DFT results

formula & symmetry & case & method & result \\
\hline
tetragonal intermetallic Y$_4$ScCu$_5$ & P4/mmm & - & DFT-PBEsol & average volume per atom 19.3 Å^3/atom \\
CoNi5 & P2/m & (001) surface, 6.0 Å film & PBEsol+SOC & DOS near E$_F$ (about ±0.2 eV) 1.512 states/eV per atom; maximum local spin moment 1.772 Bohr magnetons; largest magnitude of the atomic orbital moment μ$_L$ 0.062 Bohr magnetons \\
orthorhombic gold iodide AuI & Fddd & Ni replacing Au, on 1 of 16 sublattice sites & rVV10 & total spin moment per cell 1 Bohr magnetons; maximum local spin moment 0.753 Bohr magnetons \\
tetragonal KCO & I4/mmm & - & DFT-r2SCAN & average volume per atom 16.2 Å^3/atom \\